Computed values

tetragonal Hf2Ni2Al (P4/mbm, #127), (100) facet, film 7.0 angstroms in thickness | DFT (LDA) (remark: doubtful: it includes the strain energy of another functional's geometry) | surface energy: 2.7 J/m2
Si2CGe (Pmn21), (100) surface, 10.0 Å film | MACE-MPA-0 (machine-learned potential) | surface energy: 0.8 J/m2
ZnTe, (110) facet, film 10.7 angstroms in thickness | SevenNet-l3i5 (machine-learned potential) | surface energy: 0.2 J/m2 [observed: surface energy = 0.56 J/m² ((110) face, fracture energy, fracture experiments)]
η-AuSn4 (Ccce, #68), (001) facet, film 6.6 angstroms in thickness | MACE-MPA-0 (machine-learned potential) | surface energy: 0.4 J/m2
tetragonal Ca4P2O (I4/mmm, #139), (100) facet, film 6.8 angstroms in thickness | r2SCAN+rVV10 | surface energy: 1.2 J/m2
monoclinic Mg5ZnO6 (C2/m, #12), (100) facet, film 6.4 angstroms in thickness | DFT-PBEsol (remark: doubtful: it includes the strain energy of another functional's geometry) | surface energy: 1.1 J/m2
rhombohedral BePdF6 (R-3, #148), (11-20) facet, film 7.2 angstroms in thickness | SevenNet-0 (machine-learned potential) | surface energy: 0.2 J/m2
cubic Sc2ZnAl (Fm-3m, #225), (110) facet, film 9.4 angstroms in thickness | BLYP (remark: doubtful: it includes the strain energy of another functional's geometry) | surface energy: 1.1 J/m2
orthorhombic In2GaNAs2 (Imm2, #44), (100) facet, film 3.8 angstroms in thickness | PBE+D4 (remark: doubtful: it includes the strain energy of another functional's geometry) | surface energy: 0.5 J/m2
β-LiAg (Pm-3m, #221), (110) facet, film 13.4 angstroms in thickness | DFT-r2SCAN (remark: doubtful: it includes the strain energy of another functional's geometry) | surface energy: 0.7 J/m2
Co (Fm-3m), (111) surface, 10.0 Å film | DFT-r2SCAN (remark: doubtful: it includes the strain energy of another functional's geometry) | surface energy: 2.8 J/m2 [observed: Co (Fm-3m): mean surface energy = 1.95 J/m² (solid-vapour, near melting point)]
tetragonal YB4 (P4/mbm, #127), (100) facet, film 10.5 angstroms in thickness | DFT-PBE (remark: doubtful: it includes the strain energy of another functional's geometry) | surface energy: 2.6 J/m2
hexagonal close-packed Tl, (0001) facet, film 11.1 angstroms in thickness | DFT-r2SCAN (remark: doubtful: it includes the strain energy of another functional's geometry) | surface energy: 0.3 J/m2 [observed: Tl (phase not stated): mean surface energy = 0.56 J/m² (553 K)]
tetragonal FeCoB2 (I-4m2, #119), (100) facet, film 4.4 angstroms in thickness | MACE-MPA-0 (machine-learned potential) | surface energy: 2.8 J/m2
β-Si3N4 (P63/m), (0001) surface, 7.3 Å film | rVV10 (remark: doubtful: it includes the strain energy of another functional's geometry) | surface energy: 2.9 J/m2 [observed: Si3N4 (phase not stated): mean surface energy = 1.8 J/m² (powder, clean, not oxidised)]
orthorhombic Mo2NiB2, (010) facet, film 9.0 angstroms in thickness | DFT-r2SCAN (remark: doubtful: it includes the strain energy of another functional's geometry) | surface energy: 3.2 J/m2
orthorhombic TaTiSi2 (Cmmm, #65), (100) facet, film 10.7 angstroms in thickness | DFT-PBEsol (remark: doubtful: it includes the strain energy of another functional's geometry) | surface energy: 2.3 J/m2
tetragonal TaSi2 (I4/mmm, #139), (001) facet, film 4.1 angstroms in thickness | DFT-PBEsol | surface energy: 2.3 J/m2
tetragonal LaBiOSe2 (P4/nmm, #129), (100) facet, film 8.2 angstroms in thickness | PBE+D3 (remark: doubtful: it includes the strain energy of another functional's geometry) | surface energy: 0.6 J/m2
delafossite PdCoO2 (R-3m), (11-20) surface, 7.2 Å film | PBEsol+U (remark: doubtful: it includes the strain energy of another functional's geometry) | surface energy: 1.8 J/m2
rhombohedral ZrTaC2 (R-3m, #166), (10-10) facet, film 3.7 angstroms in thickness | DFT-PBEsol | surface energy: 3.1 J/m2
orthorhombic Al2GaPAs2 (Imm2, #44), (100) facet, film 7.9 angstroms in thickness | DFT-PBEsol | surface energy: 0.8 J/m2
rhombohedral Cd2PI (R3m, #160), (11-20) facet, film 8.7 angstroms in thickness | CHGNet 0.3.0 (machine-learned potential) | surface energy: 0.2 J/m2
tetragonal Ta2Si (I4/mcm, #140), (101) facet, film 3.9 angstroms in thickness | DFT-r2SCAN (remark: doubtful: it includes the strain energy of another functional's geometry) | surface energy: 2.6 J/m2
monoclinic ordered Sc0.75In0.25N (C2/m, #12), (010) facet, film 6.5 angstroms in thickness | DFT-PBE | surface energy: 2.1 J/m2
monoclinic ordered InAs0.5Sb0.5 (Cm, #8), (010) facet, film 8.5 angstroms in thickness | DFT-PBE (remark: doubtful: it includes the strain energy of another functional's geometry) | surface energy: 0.3 J/m2
monoclinic Ga2O3, (100) facet, film 12.1 angstroms in thickness | DFT-PBEsol (remark: doubtful: it includes the strain energy of another functional's geometry) | surface energy: 0.7 J/m2
monoclinic ordered Sc0.8In0.2N (C2/m, #12), (100) facet, film 13.8 angstroms in thickness | PET-OMat-S (machine-learned potential) | surface energy: 2.9 J/m2
monoclinic PtCu2 (P21/m, #11), (010) facet, film 6.8 angstroms in thickness | PET-OMAD-S (machine-learned potential) | surface energy: 2.0 J/m2
rhombohedral ZnGeN2 (R3m, #160), (11-20) facet, film 4.8 angstroms in thickness | PET-OMat-S+D3(BJ) (machine-learned potential) | surface energy: 1.6 J/m2
ferroelectric orthorhombic HfO2, (010) facet, film 15.0 angstroms in thickness | DFT-r2SCAN | surface energy: 2.2 J/m2
B1 PbSe, (001) facet, film 12.5 angstroms in thickness | DFT (LDA) | surface energy: 0.3 J/m2